| Compound | Space group | Functional | Remark | Formation energy [eV per atom] |
|---|---|---|---|---|
| RuRh3Al4 | #123 | LDA | doubtful: it includes the strain energy of another functional's geometry | -1.01 |
| Ta2VRh | P4/mmm | AM05 | - | -0.29 |